{"formula": "clean (0001) facet of α-Al2O3", "case": "reaction Al* + SnCl4(g) → [1 Sn in Al's place, with 1 Cl adsorbed]* + AlCl3(g) at a top Al atom (originally bonded to 3 O), periodic surface cell, 1.37 nm² in area", "xc": "rev-vdW-DF2//r2SCAN+rVV10", "remark": "not checked against measurements", "reaction energy of the conversion [eV]": 0.68}
{"formula": "clean Cr2O3(01-12)", "case": "reaction Cr* + TiF4(g) → [1 Ti in Cr's place, with 1 F adsorbed]* + CrF3(g) at a top Cr atom (originally bonded to 5 O), periodic surface cell, 1.32 nm² in area", "xc": "ωB97M-V//r2SCAN+rVV10", "remark": "not checked against measurements", "reaction energy of the conversion [eV]": 0.82}
{"formula": "amorphous SiO2 with 1.4 free OH per nm²", "case": "reaction Si* + 2 GaCl3(g) → [2 Ga in Si's place, with 2 Cl adsorbed]* + SiCl4(g) at a top Si atom (originally bonded to 4 O), 1.45 nm² cell", "xc": "rev-vdW-DF2//r2SCAN+rVV10", "remark": "not checked against measurements; a state may be metastable; another Si also takes a fifth neighbour, which the equation doesn't show; one patch of a glass that a learned potential made; the site is in a strained three-membered ring; the surface is metastable, as it has a lower form", "reaction energy of the conversion [eV]": -0.01}
{"formula": "bare monoclinic ZrO2(-111)", "case": "reaction Zr* + 2 Zn(CH3)2(g) → [2 Zn in Zr's place]* + Zr(CH3)4(g) at a top Zr atom (originally bonded to 6 O), 1.33 nm² cell", "xc": "r2SCAN+rVV10", "remark": "not checked against measurements", "reaction energy of the conversion [eV]": 4.70}